Within HSE06, the (100) HgC4N2H4Br2 surface (space group C2/m) (slab thickness = 11.9 Å) (remark: doubtful: this method may have relaxed the cell to another structure than the given one) is found to have a theoretical band gap of 4.1 eV. Within r2SCAN+D3(BJ), Sr substituting for In (site 1 of 2) in γ-InSe (space group R3m) (1 in 14) (remark: doubtful: it includes the strain energy of another functional's geometry) is found to have a substitutional energy of -1.5 eV. Pd4Co3NiGe4 (space group I-42m) was studied in MS-PBEl (remark: doubtful: it includes the strain energy of another functional's geometry), where its ΔH_mix relative to PdNiGe (P4/nmm) and PdCoGe (P4/nmm) equals 6.438 meV atom⁻¹. A neutral oxygen-site vacancy (2-fold site) in Ba2SrV2O8 (space group R-3m) (26-atom host supercell) was studied in HSE06 (remark: doubtful: the cell's symmetry or starting geometry may have kept it from a lower structure), where its mean radial shift ⟨Δr⟩ of the defect's first neighbours (negative if inward) equals 0.128 Å and its largest host-atom relaxation distance equals 0.128 Å.